DFT results

When W2Mn2Fe2GaAl (P-4m2) is calculated with DFT (r2SCAN), the field gradient Vzz (Ga) is 0.89 ×10²¹ V/m², the field gradient's asymmetry (Ga) is 0.00, the quadrupole coupling size (Ga) is 3.66 MHz, the highest NQR line (Ga) is 1.83 MHz, the field gradient Vzz (Al) is 0.24 ×10²¹ V/m² and the field gradient's asymmetry (Al) is 0.00.
When orthorhombic FrYZnTe3 (#63) is calculated with r²SCAN+rVV10, the field gradient Vzz (Fr) is 10.8 ×10²¹ V/m², the field gradient's asymmetry (Fr) is 0.44, the field gradient Vzz (Y) is 2.84 ×10²¹ V/m², the field gradient's asymmetry (Y) is 0.26, the field gradient Vzz (Zn) is -2.70 ×10²¹ V/m² and the field gradient's asymmetry (Zn) is 0.51.
We ran r²SCAN+rVV10 on Ba2ZnAsP (Pmmn) and found that its field gradient Vzz (P) is 4.88 ×10²¹ V/m² and its field gradient's asymmetry (P) is 0.02.
When RhPt7Bi2Sb2 (I4/mmm) is calculated with DFT (r2SCAN), the field gradient Vzz (Rh) is 3.29 ×10²¹ V/m², the field gradient's asymmetry (Rh) is 0.00, the field gradient Vzz (Bi) is -12.3 ×10²¹ V/m², the field gradient's asymmetry (Bi) is 0.00, the quadrupole coupling size (Bi) is 126 MHz and the highest NQR line (Bi) is 20.9 MHz.
When Hf3NiSi3 (C2/m) is calculated with DFT (r2SCAN), the field gradient Vzz (Ni) is 2.33 ×10²¹ V/m², the field gradient's asymmetry (Ni) is 0.44, the quadrupole coupling size (Ni) is 9.12 MHz and the highest NQR line (Ni) is 4.70 MHz.
We ran DFT (r2SCAN) on ScZrInGa (P4mm) and found that its field gradient Vzz (Ga) is -9.96 ×10²¹ V/m², its field gradient's asymmetry (Ga) is 0.00, its quadrupole coupling size (Ga) is 41.2 MHz and its highest NQR line (Ga) is 20.6 MHz.
When MgSe2 (P63/mmc) is calculated with r²SCAN+rVV10, the field gradient Vzz (Mg) is 0.48 ×10²¹ V/m², the field gradient's asymmetry (Mg) is 0.00, the quadrupole coupling size (Mg) is 2.30 MHz, the highest NQR line (Mg) is 0.690 MHz, the field gradient Vzz (Se) is 55.0 ×10²¹ V/m² and the field gradient's asymmetry (Se) is 0.00.
When orthorhombic Y2Mg3Ag (#25) is calculated with DFT (r2SCAN), the field gradient Vzz (Ag) is 8.75 ×10²¹ V/m² and the field gradient's asymmetry (Ag) is 0.27.
We ran r²SCAN+rVV10 on hexagonal Sr3Ca2Bi3 (#193) and found that its field gradient Vzz (Sr) is -3.97 ×10²¹ V/m², its field gradient's asymmetry (Sr) is 0.46, its quadrupole coupling size (Sr) is 29.3 MHz, its highest NQR line (Sr) is 4.80 MHz, its field gradient Vzz (Ca) is 0.22 ×10²¹ V/m² and its field gradient's asymmetry (Ca) is 0.00.
We ran DFT (r2SCAN) on Mg5Pt6In (Immm) and found that its field gradient Vzz (In) is -3.06 ×10²¹ V/m², its field gradient's asymmetry (In) is 0.27, its quadrupole coupling size (In) is 57.2 MHz and its highest NQR line (In) is 9.48 MHz.
When monoclinic MgScTa2N4 (#10) is calculated with DFT (r2SCAN), the field gradient Vzz (Mg) is -0.10 ×10²¹ V/m², the field gradient's asymmetry (Mg) is 0.61, the quadrupole coupling size (Mg) is 0.484 MHz, the highest NQR line (Mg) is 0.137 MHz, the field gradient Vzz (Sc) is 0.20 ×10²¹ V/m² and the field gradient's asymmetry (Sc) is 0.86.
We ran DFT (r2SCAN) on hexagonal SrLaNi8B2 (#191) and found that its field gradient Vzz (Sr) is 15.2 ×10²¹ V/m², its field gradient's asymmetry (Sr) is 0.00, its quadrupole coupling size (Sr) is 112 MHz, its highest NQR line (Sr) is 18.7 MHz, its field gradient Vzz (La) is 12.3 ×10²¹ V/m² and its field gradient's asymmetry (La) is 0.00.
We ran r²SCAN+rVV10 on C2H10Co2F4N2O6P2 (C2/c) and found that its field gradient Vzz (N) is 3.01 ×10²¹ V/m², its field gradient's asymmetry (N) is 0.07, its quadrupole coupling size (N) is 1.49 MHz, its highest NQR line (N) is 1.14 MHz, its field gradient Vzz (Co) is 9.73 ×10²¹ V/m² and its field gradient's asymmetry (Co) is 0.34.
When Cs2Ag2Ni(SCN)6·2H2O (P21/c) is calculated with r²SCAN+rVV10, the field gradient Vzz (Cs) is -2.85 ×10²¹ V/m², the field gradient's asymmetry (Cs) is 0.90, the quadrupole coupling size (Cs) is 0.236 MHz, the highest NQR line (Cs) is 0.046 MHz, the field gradient Vzz (Ag) is 4.24 ×10²¹ V/m² and the field gradient's asymmetry (Ag) is 0.48.
We ran DFT (r2SCAN) on cubic Hf3N4 (I-43d) and found that its field gradient Vzz (Hf) is 31.6 ×10²¹ V/m², its field gradient's asymmetry (Hf) is 0.00, its quadrupole coupling size (Hf) is 2574 MHz, its highest NQR line (Hf) is 552 MHz, its field gradient Vzz (N) is 0.94 ×10²¹ V/m² and its field gradient's asymmetry (N) is 0.00.
We ran DFT (r2SCAN) on trigonal LiRaRhF6 (#149) and found that its field gradient Vzz (Li) is 0.011 ×10²¹ V/m², its field gradient's asymmetry (Li) is 0.00, its quadrupole coupling size (Li) is 0.011 MHz, its highest NQR line (Li) is 0.005 MHz, its field gradient Vzz (Ra) is -33.6 ×10²¹ V/m² and its field gradient's asymmetry (Ra) is 0.00.
When Sc4In (I4/m) is calculated with DFT (r2SCAN), the field gradient Vzz (Sc) is -0.95 ×10²¹ V/m², the field gradient's asymmetry (Sc) is 0.03, the quadrupole coupling size (Sc) is 5.05 MHz, the highest NQR line (Sc) is 1.08 MHz, the field gradient Vzz (In) is -4.60 ×10²¹ V/m² and the field gradient's asymmetry (In) is 0.00.
We ran DFT (r2SCAN) on monoclinic La2CrVS6 (#14) and found that its field gradient Vzz (La) is -5.89 ×10²¹ V/m², its field gradient's asymmetry (La) is 0.62, its quadrupole coupling size (La) is 29.3 MHz, its highest NQR line (La) is 6.03 MHz, its field gradient Vzz (Cr) is 2.06 ×10²¹ V/m² and its field gradient's asymmetry (Cr) is 0.41.
When monoclinic NbSb3O8 (#7) is calculated with DFT (r2SCAN), the field gradient Vzz (Nb) is 8.81 ×10²¹ V/m², the field gradient's asymmetry (Nb) is 0.25, the quadrupole coupling size (Nb) is 68.2 MHz and the highest NQR line (Nb) is 11.3 MHz.
We ran r²SCAN+rVV10 on CaMgBiI (R-3m) and found that its field gradient Vzz (I) is -5.65 ×10²¹ V/m², its field gradient's asymmetry (I) is 0.00, its quadrupole coupling size (I) is 93.9 MHz and its highest NQR line (I) is 28.2 MHz.
When tetragonal FrGdSe4 (#125) is calculated with r²SCAN+rVV10, the field gradient Vzz (Fr) is -27.0 ×10²¹ V/m², the field gradient's asymmetry (Fr) is 0.00, the field gradient Vzz (Gd) is 3.41 ×10²¹ V/m², the field gradient's asymmetry (Gd) is 0.00, the quadrupole coupling size (Gd) is 105 MHz and the highest NQR line (Gd) is 52.3 MHz.
When orthorhombic Na3CrN3 (#36) is calculated with DFT (r2SCAN), the field gradient Vzz (Cr) is -4.40 ×10²¹ V/m², the field gradient's asymmetry (Cr) is 0.20, the quadrupole coupling size (Cr) is 16.0 MHz and the highest NQR line (Cr) is 8.04 MHz.
When tetragonal Mg2ZrIn (#123) is calculated with DFT (r2SCAN), the field gradient Vzz (Mg) is 1.53 ×10²¹ V/m², the field gradient's asymmetry (Mg) is 0.52, the quadrupole coupling size (Mg) is 7.35 MHz, the highest NQR line (Mg) is 2.10 MHz, the field gradient Vzz (Zr) is 1.27 ×10²¹ V/m² and the field gradient's asymmetry (Zr) is 0.00.
We ran r²SCAN+rVV10 on triclinic C14H12F3NO4 (#2) and found that its field gradient Vzz (N) is -8.09 ×10²¹ V/m², its field gradient's asymmetry (N) is 0.14, its quadrupole coupling size (N) is 4.00 MHz and its highest NQR line (N) is 3.14 MHz.